polar o-phase (Pca21) Hf0.5Zr0.5O2 (001) film with 2 layers of metal ions and vacuum on both sides, spontaneous polarization along c, Hf/Zr/Hf/Zr plane sequence, top and bottom surfaces each with 2 H2O added per 26 Å² / r2SCAN+rVV10 (remark: not checked against measurements; includes the effect of the field from its faces' net charge; it may have no barrier to the lower form; only metastable) / surface excess energy per unit area relative to the parent crystal and gaseous H2O at 0 K, averaged over both sides: -0.070 J/m^2 / energy above the monoclinic bulk (space group P21/c), with H2O referenced to the free molecule at 0 K: -18.4 meV per cation / E − E_min (E_min: lowest energy found for this film): 103 meV per cation
polar o-phase (Pca21) HfO2 (101) film with 16 layers of metal ions and vacuum on both sides, polar axis along c, clean surfaces, labeled by the as-cut polarization / one-shot HSE06 on r2SCAN+rVV10 orbitals and geometries (remark: not checked against measurements; the film left that phase as it relaxed, and what it became depends on the search; the phase may yet survive in DFT; a lower form may have been missed) / surface excess energy per unit area relative to the parent crystal, averaged over both sides: 1.971 J/m^2 / relative energy with the bulk monoclinic (P21/c) phase set to zero: 351.7 meV per cation
polar o-phase (Pca21) ZrO2 (101) film with 3 layers of metal ions and vacuum on both sides, polar axis along c, clean surfaces, labeled by the as-cut polarization / LDA on r2SCAN+rVV10 geometries (remark: not checked against measurements; the film left that phase as it relaxed, and what it became depends on the search) / surface excess energy per unit area relative to the parent crystal, averaged over both sides: 1.736 J/m^2 / relative energy with the bulk monoclinic (P21/c) phase set to zero: 1379.2 meV per cation / ΔE_vac (P+ surface minus P− surface): 0.00 eV